First-principles data

Calculations on cubic Laves phase Au2Pb (+1.6% biaxial strain in the (001) plane, other dimensions held) with r²SCAN yield a mean in-plane stress, positive in tension of 3.036 GPa.
Calculations on tetragonal SbTe4 in P4/mcc, No. 124 (-2.25% biaxial strain in the (001) plane) with PBE yield a mean in-plane stress, positive in tension of -2.138 GPa.
Calculations on orthorhombic MnFe3Co2Ni2 in Fmmm, No. 69 (+2% biaxial strain in the (001) plane) with PBE yield a mean in-plane stress, positive in tension of 5.312 GPa.
Calculations on ScGa2AlO6 in R3 (-3% biaxial strain in the (0001) plane) with PBE yield a mean in-plane stress, positive in tension of -13.97 GPa.
With PBE, we obtain for tetragonal GePbCSn in P-4m2, No. 115 (-0.8% biaxial strain in the (001) plane) a mean in-plane stress, positive in tension of -0.572 GPa.
Calculations on monoclinic Ge2SiN4 in Cc, No. 9 (-1.5% biaxial strain in the (001) plane) with PBEsol yield a mean in-plane stress, positive in tension of -7.068 GPa.
With PBEsol, we obtain for Ga5BAs6 in P3m1 (-1.5% biaxial strain in the (10-10) plane) a mean in-plane stress, positive in tension of -2.413 GPa.
With PBEsol, we obtain for hexagonal CuNi3In2 in P-6m2, No. 187 (+1% biaxial strain in the (0001) plane) (remark: doubtful) a mean in-plane stress, positive in tension of 2.422 GPa.